Q: What does DD-RSH-CAM give for Pd on Cd's site in wurtzite CdSe (P63mc)?
A: The highest thermodynamically stable charge state is 1 e and the minimum stable charge q_min is -1 e.

Task: estimate the PBEsol on rescaled r2SCAN geometries result for the Br–vacancy complex in Pt (Fm-3m) (vacancies in thermal equilibrium, HBr and H2 partial pressures of 1 bar each, neglecting compound formation) (remark: not checked against measurements; run without spin, though r2SCAN would give the crystal moments).
Answer: log10 of the bromine solubility (atoms per host atom) at 100 °C -45.6, log10 of the bromine solubility (atoms per host atom) at 400 °C -26.9 and log10 of the bromine solubility (atoms per host atom) at 800 °C -18.1

Q: What does r2SCAN+rVV10 give for OH/H-terminated AlN(10-10) (OH on every top Al, H on every top N) with 6.5 OH nm⁻² exchanged for Br (A = 0.93 nm² per surface cell) (remark: the starting surface has a lower form)?
A: The shift of the vacuum level from the unmodified surface, relative to the potential deep in the slab is 1.45 eV.

Q: What does DFT (r2SCAN) give for P interstitial in a-Ru50Ti50 (optimized from starting points in the largest free-volume pockets, avg. over sites) (remark: this method missed its lab check; a learned potential made the glass; the glass settled further at some sites; single hops understate the barrier to diffusion)?
A: The single-hop diffusion barrier, easiest hop is 0.99 eV.

Q: What does rev-vdW-DF2 give for an ordered monolayer of the phosphonic acid C6H2F5O3P (R-PO(OH)2 → RPO3H* + ½ H2, R = pentafluorophenyl) on clean Rh(111) (2.68 molecules per square nanometre, with 1 in the computational cell) (remark: not checked against measurements)?
A: The SAM formation energy per molecule vs the unfunctionalized surface and gas-phase precursor (negative if exothermic) is -1.73 eV, the grafting energy per unit area from the vapour onto the ungrafted surface (negative = favourable) is -4.6 eV/nm² and the substrate workfunction (WF) before SAM deposition is 5.45 eV.

Q: What does DFT (r2SCAN) give for substitutional Y on the Zr site paired with substitutional C on the O site in ordered Hf0.5Zr0.5O2 (Pc) (polar orthorhombic phase, Hf and Zr in alternate (001) planes, charge -1, at a 4-fold site of O, C1 symmetry, atom: the defect's C, with 1 O, 2 Hf, 1 Zr and 1 Y as neighbours)?
A: The Einstein frequency along the stiffest axis (all other atoms fixed) is 807 cm⁻¹, the Einstein-oscillator wavenumber ν̃_E for one atom vibrating along its second-stiffest axis in an otherwise rigid lattice is 586 cm⁻¹ and the lowest vibrational wavenumber from the single-atom partial Hessian (all other atoms frozen) is 535 cm⁻¹.

Q: What does rev-vdW-DF2//r2SCAN+rVV10 give for NH2 adsorbed on hydroxylated monoclinic ZrO2(-111), with 2.3 terminal OH, 2.3 bridging OH and 2.3 H2O per nm² (associative (non-dissociative) adsorption at 0.75 nm⁻²) (remark: not checked against measurements)?
A: The energy of adsorption, negative when adsorption is favorable is -1.07 eV.

Q: What does RPBE give for a single zinc adatom at a close-packed step of Ir(100) (remark: the same calculation in r2SCAN+rVV10 missed its lab check on barriers)?
A: The terrace migration energy for hopping, upper terrace is 0.582 eV, the hopping activation energy along the base of the step is 0.474 eV, the hopping barrier for interlayer transport down the step, measured from the upper-edge site is 0.736 eV and the Schwoebel barrier for hopping over the step edge (descent saddle less terrace saddle) is 0.175 eV.